DFT results

NiPSe3 in C2/m, #12, +3.6% biaxial strain in the (001) plane; r2SCAN+rVV10 (remark: not the ground state; without LO-TO splitting); highest-frequency Γ mode without LO–TO splitting 507 cm-1